Computed values

h-BN, B_{N}–B_{N} center, using measured cell parameters, net charge -2 by DFT-r2SCAN (remark: such values missed their lab check) => initial-state N 1s BE shift vs. pristine bulk (one atom, 2.4 Å from defect center) -2.73 eV, initial-state N 1s BE shift vs. pristine bulk (one atom, 2.6 Å from defect center) -1.99 eV, initial-state N 1s BE shift vs. pristine bulk (one atom, 3.3 Å from defect center) -1.90 eV, ΔE_B(N 1s) relative to the perfect crystal (initial state, mean of 3 atoms 3.4 Å from the defect centre) -1.87 eV, ΔE_B(N 1s) relative to the perfect crystal (initial state, mean of 2 atoms 3.7 Å from the defect centre) -1.63 eV
AlN, K_{Al} defect, charge state -2 by DFT-r2SCAN (remark: such values missed their lab check) => initial-state ΔE_B(N 1s) w.r.t. perfect crystal (avg. of 3 atoms at r = 2.4 Å from defect center, lower-valued of 2 site types at this r) -2.41 eV, initial-state ΔE_B(N 1s) w.r.t. perfect crystal (one atom at r = 2.4 Å from defect center, higher-valued of 2 site types at this r) -1.71 eV, initial-state N 1s BE shift vs. pristine bulk (one atom, 3.2 Å from defect center) -0.72 eV
GaN, B_{Ga}–Liᵢ center, charge state +1 by DFT-r2SCAN (remark: such values missed their lab check) => initial-state N 1s BE shift vs. pristine bulk (one atom, 1.5 Å from defect center) 0.67 eV, ΔE_B(N 1s) relative to the perfect crystal (initial state, mean of 2 atoms 1.7 Å from the defect centre) 0.76 eV, initial-state N 1s BE shift vs. pristine bulk (one atom, 2.6 Å from defect center) 0.64 eV, ΔE_B(N 1s) relative to the perfect crystal (initial state, mean of 2 atoms 2.8 Å from the defect centre) 0.57 eV, initial-state N 1s BE shift vs. pristine bulk (one atom, 3.1 Å from defect center) 0.48 eV